With r²SCAN+D3(BJ), we obtain for ordered Hf0.6Zr0.4Se1.4Te0.6 [P3m1, No. 156] a unit-cell edge length a of 3.818 Å, a cell length c of 31.94 Å, a theoretical density of 6.808 g cm⁻³ and a mean nearest-neighbor separation of 2.715 Å.
Calculations on AgH4C2N3Se2 [P21/c] with r²SCAN+D3(BJ) (remark: without LO-TO splitting) yield a highest phonon wavenumber at q = 0 (without LO–TO splitting) of 3570 cm⁻¹.